According to r2SCAN+U, Sr4Ca4Co5Fe3O24 (P1, #1) has a per-atom electron population of the occupied Co(3d) states of 6.8, an occupied Co 3d band centre relative to EF of -5.11 eV, a per-atom electron population of the occupied Fe(3d) states of 5.6, an occupied Fe 3d band centre relative to EF of -5.93 eV, a per-atom electron population of the occupied O(2p) states of 5.1 and an occupied O 2p band centre relative to EF of -2.70 eV. At the r²SCAN level, Ca2MgAu9Zn2 (C222) shows a shortest Au–Zn bond length of 2.67 Å, a shortest Mg–Zn bond length of 2.67 Å, a NN Au–Au separation of 2.80 Å and a shortest Ca–Au bond length of 2.98 Å. At the r²SCAN level, YAg2IO6 (R-3, #148) shows an effective mass of electrons in the (001) plane of 0.36 mₑ and an electron effective mass along [001] of 0.38 mₑ. According to r²SCAN, MnIr6Al5 (Cmmm, #65) has a local magnetic moment on Mn of 3.87 μ_B. At the r²SCAN level, Mg6RhAu3 (P21/m, #11) shows a bulk resistivity times mean free path along the axis where the product is largest of 23.7 ×10⁻¹⁶ Ω m². According to r²SCAN, Y2RhGe2 (P4/mbm, #127) has a ratio of absorption cross-section to particle volume for a small sphere suspended in water at wavelengths of 400 to 700 nm of 13 μm²/μm³ and a ratio of absorption cross-section to particle volume for a small sphere suspended in water at wavelengths of 700 to 1350 nm of 5.3 μm²/μm³. At the r²SCAN level, Au3Zn2Sn2 (C2/m, #12) shows a per-atom electron population of the occupied Sn(5p) states of 2.6 and an occupied Sn 5p band centre relative to EF of -3.06 eV. At the r²SCAN level, CaYAl (P63/mmc, #194) shows a ⟨q_Bader⟩(Ca) of 1.20 e, a ⟨q_Bader⟩(Y) of 1.25 e and a ⟨q_Bader⟩(Al) of -2.45 e.